formula & system & functional & remark & ¹⁷O quadrupolar coupling constant C_Q [MHz] & asymmetry ηQ of the quadrupole coupling tensor \\
\hline
a-InGaZnO4 (cooling rate 3 K/ps) & O atom (bonded to 1 In, 1 Ga and 2 Zn at 1.84 to 2.20 Å), non-defective cell, melt-quench realization 5 & DFT-r2SCAN & such values missed their lab check; a learned potential made the glass & -2.14 & 0.19 \\